Computed values

Crystal; Symmetry; Method; Remark; Energy of formation [eV/atom]
AlTa4W5; P4/mmm; DFT (r2SCAN); -; -0.04
Zr8Ir5RhMn2; Cm; PET-OMat-S (machine-learned potential); -; -0.63
Sc4Bi3Se; Cmmm; DFT-PBEsol; -; -0.94
In4GeSb2Se; I-42m; DFT-PBEsol; -; -0.12
Fe2Ni12AlGa; I4/mmm; MS-B86bl; doubtful: it includes the strain energy of another functional's geometry; -0.25
Mg4Ir8Al3Si; Pm-3m; OFR2; doubtful: it includes the strain energy of another functional's geometry; -0.69
C6H22Br4N2Sn; P-1; rVV10; -; -0.37
W2Mn3Co; R-3m; SCAN; doubtful: it includes the strain energy of another functional's geometry; 0.16
Pb2Hg3SnS6; P3m1; DFT (LDA); -; -0.40
LaPt4In; Cmmm; WC; doubtful: it includes the strain energy of another functional's geometry; -0.77
Cd2Sn2STe3; Pmmm; DFT (r2SCAN); -; -0.36
MnCoPd2; C2/m; rVV10; doubtful: it includes the strain energy of another functional's geometry; 0.09